RPBE//rev-vdW-DF2 gives NH2NH adsorbed on Mo(110) precovered with 1.7 PhEt per nm² (1.75 nm² cell, PhEt: ethylbenzene) (remark: the same calculation in rev-vdW-DF2 missed its lab check on clean surfaces; the search may have missed a lower arrangement of the layer; the clean surface's cell may differ in width) an adsorption energy relative to that on the clean surface (positive = destabilized) of 0.43 eV.
r2SCAN+rVV10//rev-vdW-DF2 predicts that H₂ on acac-precovered Ru(0001) (2.5 acac/nm²) (1.59 nm² cell, acac: acetylacetonate) (remark: the same calculation in rev-vdW-DF2 missed its lab check on clean surfaces; it may split as it lands; the clean surface's cell may differ in width) has an adsorption energy relative to that on the clean surface (positive = destabilized) of 0.12 eV.
optB88-vdW//rev-vdW-DF2 predicts that CH₃ adsorbed on the Ir(111) surface with 1.9 preadsorbed EtCp ligands per nm² (in-plane cell area 1.61 nm²) (remark: the same calculation in rev-vdW-DF2 missed its lab check on clean surfaces; the clean surface's cell may differ in width) has an adsorption energy relative to that on the clean surface (positive = destabilized) of 0.06 eV.
r2SCAN+rVV10//rev-vdW-DF2 gives Rh(CH3NC(CH3)NCH2)(CO)2 adsorbed on Rh(111) precovered with 23.5 B per nm² (in-plane cell area 1.57 nm²) (remark: the same calculation in rev-vdW-DF2 missed its lab check on clean surfaces; the surface itself rearranges; the layer rearranges into a lower form than its reference; an adsorbed state may be short-lived; a bond is so stretched that an adsorbate may be little more than its pieces; a ligand is bound by another atom than usual; the search may have missed a lower arrangement of the layer; the slab's lower magnetic state isn't used; it binds differently on the clean surface) an adsorption energy relative to that on the clean surface (positive = destabilized) of 0.36 eV.
RPBE//rev-vdW-DF2 predicts that the N(CH₃)₂/MoSi₂(112) adsorption system (tetragonal phase, Si-terminated, 14.5 Si/nm² preadsorbed) (in-plane cell area 1.65 nm²) (remark: the same calculation in rev-vdW-DF2 missed its lab check on clean surfaces; the surface itself rearranges; the search may have missed a lower arrangement of the layer; the clean surface's cell may differ in width) has an adsorption energy relative to that on the clean surface (positive = destabilized) of 0.12 eV.
RPBE//rev-vdW-DF2 gives Al(CH₃)₃* on Al/Ni-terminated NiAl(110) precovered with 7.5 Cl*/nm² (in-plane cell area 0.94 nm²) (remark: the same calculation in rev-vdW-DF2 missed its lab check on clean surfaces; it binds differently on the clean surface) an adsorption energy relative to that on the clean surface (positive = destabilized) of 0.26 eV.
r2SCAN+rVV10//rev-vdW-DF2 gives H2 adsorbed on Al/Sc-terminated Al3Sc(111) precovered with 13.8 N per nm² (1.16 nm² cell) (remark: the same calculation in rev-vdW-DF2 missed its lab check on clean surfaces; the surface itself rearranges; the layer rearranges into a lower form than its reference; the layer is metastable; it binds differently on the clean surface) an adsorption energy relative to that on the clean surface (positive = destabilized) of 0.22 eV.
rev-vdW-DF2 predicts that Cu(acac)2 adsorbed on Al-terminated θ-CuAl2(001) precovered with 1.6 acac per nm² (1.83 nm² cell, acac: acetylacetonate) (remark: this method missed its lab check on clean surfaces; the surface itself rearranges; the layer rearranges into a higher form than its reference, and a lower one may exist; it may split as it lands; a bond is so stretched that an adsorbate may be little more than its pieces) has an adsorption energy relative to that on the clean surface (positive = destabilized) of 0.32 eV.